First-principles data

Compound  Theory  Remark  ΔE_ads from the free atom (negative = exothermic) [eV]
a single Ti adatom on Cu(110) under 3% of biaxial compression  RPBE  the same calculation in r2SCAN+rVV10 missed its lab check on metal adatoms; the adatom is metastable, as it's lower once it enters or rearranges the surface  -3.592
a single V adatom on Ru(0001)  RPBE  the same calculation in r2SCAN+rVV10 missed its lab check on metal adatoms  -4.835
lone Co adatom on the Ge-alloyed Mo(110) surface, with Ge in 25% of top-layer sites  GGA-PBEsol  the same calculation in r2SCAN+rVV10 missed its lab check on metal adatoms; the added element's arrangement is assumed  -4.732